When clean Cu2O(111) with adsorbed AlCl3 (coverage 0.81 per nm², intact) is calculated with r²SCAN+rVV10 (remark: not checked against measurements; distant slab atoms move, so it may depend on the cell's size; the surface is metastable, as it has a lower form), the adsorption energy (against half a free Al2Cl6 molecule) is -2.71 eV.

We ran RPBE-D3(0) on r²SCAN+rVV10 geometries on one H2S molecule on free-standing graphene with a six-atom hole (one ring) whose 6 rim atoms each carry one H (remark: r2SCAN+rVV10 missed its lab check on the few such cases measured) and found that its adsorption energy (in its physisorption well, negative if bound) is -0.310 eV.

We ran RPBE-D3//r²SCAN+rVV10 on AlMe3 adsorbed on bare anatase TiO2(101) (coverage 0.86 per nm², intact) (remark: not checked against measurements) and found that its adsorption energy (against half a free Al2Me6 molecule) is -0.96 eV.

We ran r²SCAN+rVV10 on AlMe3 adsorbed on bare Au(111) (coverage 0.86 per nm², intact) (remark: this method missed its lab check; the real surface's reconstruction is left out) and found that its adsorption energy (against half a free Al2Me6 molecule) is -0.46 eV.

We ran ωB97M-V//r²SCAN+rVV10 on AlMe3 adsorbed on amorphous InGaZnO4 with 6.9 OH per nm² (coverage 0.86 per nm², intact) (remark: not checked against measurements; one small patch, and a learned potential made the glass; the surface is metastable, as it has a lower form; at best metastable, as a reacted form is lower in r2SCAN+rVV10) and found that its adsorption energy (against half a free Al2Me6 molecule) is -1.30 eV.

When H adsorbed on Cu(110) (1.8 H atoms/nm², most stable site) is calculated with r²SCAN+rVV10 on rescaled rev-vdW-DF2 geometries (remark: the same calculation in rev-vdW-DF2 missed its lab check on pure metals), the adsorption energy (H taken from gaseous ½ H2, negative if exothermic) is -0.21 eV.

We ran RPBE-D3//r²SCAN+rVV10 on AlCl3 adsorbed on hydroxylated MgO(111), with 13.1 bridging OH per nm² (coverage 1.09 per nm², intact) (remark: not checked against measurements) and found that its adsorption energy (against half a free Al2Cl6 molecule) is -2.24 eV.

When O adsorbed on Al/Ni-terminated NiAl(110) (1.4 O atoms/nm², most stable site) is calculated with rev-vdW-DF2 (remark: this method missed its lab check on pure metals), the adsorption energy (O taken from gaseous H2O minus H2, negative if exothermic) is -0.84 eV.

We ran ωB97M-V//r²SCAN+rVV10 on trimethylaluminium adsorbed on the Ge(111) surface with each topmost Ge bonded to a single Cl (coverage 0.80 per nm², intact) (remark: not checked against measurements) and found that its adsorption energy (against half a free Al2Me6 molecule) is 0.08 eV.

When AlCl3 on hydroxylated wurtzite-phase ZnO(0001) carrying 5.6 μ-OH groups per nm² (coverage 0.92 per nm², intact) is calculated with r²SCAN+rVV10 (remark: not checked against measurements; partly dissociated, with a bond stretched by over 18%; the slab has an unscreened polarization field; at best metastable, as a reacted form is lower in r2SCAN+rVV10; a bond of the surface opens), the adsorption energy (against half a free Al2Cl6 molecule) is -3.24 eV.

When AlMe3 adsorbed on GaN(10-10), with one NH2 on each top Ga and one H on each top N (coverage 1.01 per nm², intact) is calculated with r²SCAN+rVV10 (remark: not checked against measurements), the adsorption energy (against half a free Al2Me6 molecule) is -1.02 eV.

We ran r²SCAN+rVV10 on AlMe3 adsorbed on α-cristobalite SiO2(101) with 4.9 F per nm² (coverage 0.61 per nm², intact) (remark: not checked against measurements) and found that its adsorption energy (against half a free Al2Me6 molecule) is 0.03 eV.

We ran RPBE-D3(0) on r²SCAN+rVV10 geometries on one Ne atom on free-standing pristine monolayer 1T-PtSe2 (remark: r2SCAN+rVV10 missed its lab check on the few such cases measured) and found that its adsorption energy (in its physisorption well, negative if bound) is -0.034 eV.

We ran HSE06-D3//r²SCAN+rVV10 on AlMe3 adsorbed on bare tetragonal SrTiO3(001), TiO2-ended (coverage 0.83 per nm², intact) (remark: not checked against measurements; the real surface's reconstruction is left out; at best metastable, as a reacted form is lower in r2SCAN+rVV10) and found that its adsorption energy (against half a free Al2Me6 molecule) is -2.16 eV.

We ran vdW-DF2 on AlMe2Cl adsorbed on θ-TaN(0001), with a full layer of NH in the places of the next N (coverage 1.12 per nm², intact) (remark: not checked against measurements; an idealized termination) and found that its adsorption energy (against half a free [AlMe2Cl]2 molecule) is -0.15 eV.

We ran r²SCAN+rVV10 on the reaction GaCl(g) → GaCl* (adsorption of a growth species) on clean AlN(0001)-2×2 with Al adatoms (1.00 nm² cell) (remark: not checked against measurements; includes a rearrangement of the surface) and found that its adsorption energy (negative if bound) is -2.48 eV.

When AlMe2Cl adsorbed on Si(111), with one Cl on each top Si atom (coverage 0.87 per nm², intact) is calculated with HSE06-D3//r²SCAN+rVV10 (remark: not checked against measurements), the adsorption energy (against half a free [AlMe2Cl]2 molecule) is 0.28 eV.

We ran RPBE on rescaled rev-vdW-DF2 geometries on atomic F on the Si-terminated tetragonal MoSi2(112) surface (1.2 F atoms/nm², most stable site) (remark: the same calculation in rev-vdW-DF2 missed its lab check on pure metals) and found that its adsorption energy (F taken from gaseous HF minus ½ H2, negative if exothermic) is -1.59 eV.

We ran RPBE-D3//r²SCAN+rVV10 on AlMe3 adsorbed on bare α-Al2O3(0001) (coverage 0.73 per nm², intact) (remark: not checked against measurements; at best metastable, as a reacted form is lower in r2SCAN+rVV10) and found that its adsorption energy (against half a free Al2Me6 molecule) is -3.01 eV.

When AlMe3 adsorbed on bare Ti(0001) (coverage 0.84 per nm², intact) is calculated with r²SCAN+rVV10 (remark: this method missed its lab check; the slab's magnetism is unchecked; the slab's magnetism is probably much exaggerated; at best metastable, as a reacted form is lower in r2SCAN+rVV10), the adsorption energy (against half a free Al2Me6 molecule) is -1.81 eV.

We ran r²SCAN+rVV10 on AlMe2Cl adsorbed on bare Mo(110) (coverage 0.89 per nm², intact) (remark: this method missed its lab check; at best metastable, as a reacted form is lower in r2SCAN+rVV10) and found that its adsorption energy (against half a free [AlMe2Cl]2 molecule) is -1.59 eV.

When Si adsorbed on Al/Ir-terminated IrAl(110) (2.0 Si atoms/nm², most stable site) is calculated with BEEF-vdW on rescaled rev-vdW-DF2 geometries (remark: the same calculation in rev-vdW-DF2 missed its lab check on pure metals), the adsorption energy (Si taken from solid Si, negative if exothermic) is -0.31 eV.

We ran rev-vdW-DF2//r²SCAN+rVV10 on β-Si3N4(0001) with 6.0 F and 6.0 NH per nm² and adsorbed AlCl3 (coverage 0.67 per nm², intact) (remark: not checked against measurements) and found that its adsorption energy (against half a free Al2Cl6 molecule) is -0.26 eV.

When AlMe3 adsorbed on aminated monoclinic HfO2(001), with 3.8 bridging NH2 and 3.8 bridging OH per nm² (coverage 0.95 per nm², intact) is calculated with rev-vdW-DF2//r²SCAN+rVV10 (remark: not checked against measurements; the surface is metastable, as it has a lower form), the adsorption energy (against half a free Al2Me6 molecule) is -0.86 eV.